## amorphous In-Ga oxide (In:Ga = 1:1), O atom (neighbours Ga at 1.84 Å (which has 4 O), Ga at 1.85 Å (4 O), In at 2.12 Å (6 O)), defect-free, quenched sample 1, 1 eV broadening, energy scale calibrated to ZnO's measured peak
r2SCAN with half a core hole results
remark: not checked against measurements; a learned potential made the glass
absolute height of the 1st of 2 peaks in the oxygen K-edge absorption spectrum: 0.97 Mb
O K-edge XAS peak cross-section (peak 2 of 2): 1.04 Mb

## amorphous In-Ga-Zn oxide (In:Ga:Zn = 3:1:1), O atom (neighbours Ga at 1.88 Å (which has 4 O), In at 2.13 Å (5 O), In at 2.20 Å (5 O), In at 2.59 Å (4 O); 2.74 Å from the defect) at an O vacancy (charge 0; the missing O was bonded to 2 In and 1 Zn; nearest metals In at 2.0 Å, Zn at 2.1 Å, In at 2.6 Å, In at 2.7 Å and Ga at 3.4 Å), 1 eV broadening, energy scale calibrated to ZnO's measured peak
r2SCAN with half a core hole results
remark: not checked against measurements; a learned potential made the glass; it may ionize in a larger cell
absolute height of the 1st of 3 peaks in the oxygen K-edge absorption spectrum: 1.18 Mb
O K-edge XAS peak cross-section (peak 2 of 3): 0.92 Mb
absolute height of the 3rd of 3 oxygen K-edge absorption peaks: 0.39 Mb